Simulation summary

- bare Ru(0001), bis(acetylacetonato)dicarbonylruthenium adsorbed, 1.57 nm² cell, gas at 10 Pa: transition-state theory on rev-vdW-DF2//r2SCAN+rVV10 (remark: this method missed its lab check on desorption; the adsorbed molecule has a nearly broken bond) log10 of the equilibrium fractional coverage of the molecular (non-dissociated) precursor state at 250 °C, ignoring its reactions 0.0
- amorphous Si<sub>3</sub>N<sub>4</sub>, surface groups: 4.3 NH<sub>2</sub>/nm² + 4.3 NH/nm², bis(acetylacetonato)dioxomolybdenum adsorbed, surface cell area 2.33 nm², p = 10 Pa: transition-state theory on r2SCAN+rVV10 (remark: not checked against measurements; one patch of a glass that a learned potential made; the slab has a lower form) log10 of the equilibrium fractional coverage of the molecular (non-dissociated) precursor state at 250 °C, ignoring its reactions -4.8
- amorphous Al<sub>2</sub>O<sub>3</sub> with 7.2 OH per 100 Å² of surface, dicarbonyl(cyclopentadienyl)(ethyl)ruthenium adsorbed, surface cell area 1.11 nm², p = 10 Pa: transition-state theory on rev-vdW-DF2//r2SCAN+rVV10 (remark: not checked against measurements; includes a surface proton's move; one patch of a glass that a learned potential made; the slab has a lower form) log10 of the equilibrium fractional coverage of the molecular (non-dissociated) precursor state at 250 °C, ignoring its reactions -7.6
- clean W(110), methoxo(methyl)bis(methylcyclopentadienyl)hafnium adsorbed on a full inhibitor layer of trimethoxy(propyl)silane (bound by Si(nPr)(OMe)3 → SiC5H13O2* + CH2O* + ½ H2; 2.0 per nm²), less one molecule per cell,, surface cell area 1.48 nm², p = 10 Pa: transition-state theory on r2SCAN+rVV10 (remark: not checked against measurements; the reference layer relaxed to a lower form; with estimated vibrations) log10 of the equilibrium fractional coverage of the molecular (non-dissociated) precursor state at 250 °C, ignoring its reactions 0.0
- amorphous SiO2 with 4.1 OH per nm², bis(cyclopentadienyl)dihydridomolybdenum adsorbed on a full inhibitor layer of (dimethylamino)trimethylsilane (bound by SiMe3(NMe2) + H* → SiC3H9* + C2H7N; 2.8 per nm²), less one molecule per cell,, 1.45 nm² cell, gas at 10 Pa: transition-state theory on optB88-vdW//r2SCAN+rVV10 (remark: not checked against measurements; one patch of a glass that a learned potential made; the slab has a lower form; with estimated vibrations) log10 of the equilibrium fractional coverage of the molecular (non-dissociated) precursor state at 250 °C, ignoring its reactions -5.0
- amorphous HfO<sub>2</sub> with 6.7 OH per 100 Å² of surface, tetrakis(dimethylamido)hafnium adsorbed on a full inhibitor layer of hexafluoroacetylacetone (enol) (bound by Hhfac + OH* → C5HO2F6* + H2O; 2.5 per nm²), surface cell area 1.19 nm², p = 10 Pa: transition-state theory on optB88-vdW//r2SCAN+rVV10 (remark: not checked against measurements; one patch of a glass that a learned potential made; with estimated vibrations) log10 of the equilibrium fractional coverage of the molecular (non-dissociated) precursor state at 250 °C, ignoring its reactions -7.3
- TiN (100), bare, RuO4 adsorbed on a full inhibitor layer of butylamine (bound by BuNH2 → C4H10N* + ½ H2; 5.6 per nm²), surface cell area 1.78 nm², p = 10 Pa: transition-state theory on rev-vdW-DF2//r2SCAN+rVV10 (remark: not checked against measurements; its electronic state is in doubt; with estimated vibrations) log10 of the equilibrium fractional coverage of the molecular (non-dissociated) precursor state at 250 °C, ignoring its reactions 0.0
- clean Cu(111), (cyclopentadienyl)tris(dimethylamido)hafnium adsorbed on a full inhibitor layer of butyl(dimethylamino)dimethylsilane (bound by SiMe2(nBu)(NMe2) → SiC8H20N* + ½ H2; 1.3 per nm²), less one molecule per cell,, surface cell area 1.48 nm², p = 10 Pa: transition-state theory on r2SCAN+rVV10 (remark: not checked against measurements; with estimated vibrations) log10 of the equilibrium fractional coverage of the molecular (non-dissociated) precursor state at 250 °C, ignoring its reactions -3.8